Calculated properties

Sn2HfRuO6 (space group C2/m) by PBEsol → formation energy per atom -1.79 eV atom⁻¹
ZrGeSiN4 (space group Pm, No. 6) by r2SCAN → calculated bandgap energy 2.52 eV
Ga6P2AsSb3 (space group P3m1, No. 156) by PET-MAD-S 1.6 (machine-learned potential) → formation energy per atom -0.30 eV atom⁻¹
ordered Sn0.25Ge0.25Si0.5O2 (space group P3, No. 143), under 6 GPa pressure by r2SCAN → change in cell volume -11.57 %
BaSrZrSnO6 (space group Pmmm, No. 47) by SevenNet-0 (machine-learned potential) (remark: without LO-TO splitting) → highest optical phonon frequency at Γ 742 cm⁻¹
Al3SbAs2 (space group P3m1, No. 156), -4.5% biaxial (0001) strain at constant perpendicular cell length by B3PW91 → calculated bandgap energy 1.36 eV
RbKMnF4 (space group I4mm, No. 107) by PBEsol+U → calculated bandgap energy 2.72 eV
CuAlSSe (space group R3m, No. 160) by PET-MAD-S 1.6 (machine-learned potential) → c44 20.10 GPa, Poisson's ratio from the Hill-averaged bulk and shear moduli 0.295, longitudinal sound speed in the polycrystalline material 4.861 km s⁻¹, transverse sound velocity vt of the polycrystalline aggregate 2.621 km s⁻¹, Debye temperature from elastic wave velocities 320.4 K
PdSe2 (space group Pbca, No. 61) by rev-vdW-DF2 → formation energy per atom -0.27 eV atom⁻¹
PdPt3GeSi (space group Pmma, No. 51) by PBE → DOS within ~0.4 eV of EF 0.436 states/eV per atom
ZnSe (space group R3m, No. 160), biaxial ε∥ = +1%, (0001) plane by PBEsol → (0001) out-of-plane strain -0.634 %
In2VPO8 (space group Amm2, No. 38), biaxial ε∥ = +1.2%, (001) plane by r2SCAN → atomic volume 13.0 A^3/atom
ScGe2SbTe5 (space group P3m1) by HSEsol → calculated bandgap energy 0.65 eV
InGaZnO4 (space group R3m, No. 160), biaxial ε∥ = -1.5%, (0001) plane by PBE → lattice constant a 3.306 angstrom, c 26.48 angstrom, theoretical density 6.242 g cm⁻³, average nearest-neighbor distance ⟨dNN⟩ 2.001 angstrom, shortest O–X distance (X in the first shell) 1.909 angstrom, largest O–ligand distance in the first coordination shell 2.205 angstrom; vs measured: InGaZnO4 (R-3m): density 6.1 g/cm³ (single crystal, epitaxial film, X-ray reflectivity)
Mo2Pt3Pd (space group Pmm2, No. 25), biaxial ε∥ = +1%, (001) plane by vdW-DF2 → atomic volume 16.9 A^3/atom
B20 CoSi by GFN1-xTB (tight binding) → atomic volume 11.5 A^3/atom
ordered Cd0.5Hg0.5S0.5Se0.5 (space group P3m1, No. 156) by MACE-MPA-0 (machine-learned potential) (remark: without LO-TO splitting) → highest optical phonon frequency at Γ 236 cm⁻¹
Y3AlO6 (space group Cm, No. 8), biaxial ε∥ = +1.2%, (001) plane by PBEsol (remark: doubtful) → hole effective mass mh* harmonically averaged over directions 2.931 mₑ
La3Tl (space group Pm-3m) by PBE → DOS within ~0.2 eV of EF 1.291 states/eV per atom
ordered Sn0.5Si0.5O2 (space group C2, No. 5) by MACE-MPA-0 (machine-learned potential) → wavenumber of the lowest-lying optical phonon at the Brillouin zone centre (negative if imaginary) -28.85 cm⁻¹
PbO, sheet by MACE-MPA-0 (machine-learned potential) (remark: without LO-TO splitting) → highest optical phonon frequency at Γ 414 cm⁻¹
ordered In0.5Al0.5Sb (space group P-4m2, No. 115), +2% biaxial (110) strain at constant perpendicular cell length by PBE (remark: doubtful: the gap is so narrow that the bands may be inverted) → conduction-band effective mass 0.02 mₑ
FeCo2Ni (space group P2/m, No. 10) by LDA → DOS within ~0.2 eV of EF 0.897 states/eV per atom, Fermi velocity averaged over the Fermi surface 2.972 10⁵ m/s, spin polarization near the Fermi level -59.01 %, largest atomic spin magnetic moment 2.486 μB
SrVSiO5 (space group C2/c, No. 15) by PBE+U → lattice constant a 6.758 angstrom, b 8.998 angstrom, c 7.112 angstrom, angle between the a and c axes of the conventional cell 113.6 degrees